DFT results

Au1 Ge1 In1 Se4 [I4̄] by r2SCAN meta-GGA → electron band mass 0.11 m_e
ordered Hf₀.₅Ti₀.₅MoO₅ [P1̄] by HSE06 hybrid DFT → calculated smallest valence-to-conduction band gap at the same k-point 3.919 eV
MnRu4Si3 [I4/mmm] by DFT (PBEsol) → volume 12 Å3/atom
Fe1 Pd1 S2 [P6̄m2], under uniaxial strain of -3% in the [0001] direction, other dimensions fixed by r2SCAN meta-GGA (remark: doubtful) → ΔE vs. the undeformed cell 19.16 meV atom⁻¹, uniaxial stress (+ tensile, − compressive) -13.45 GPa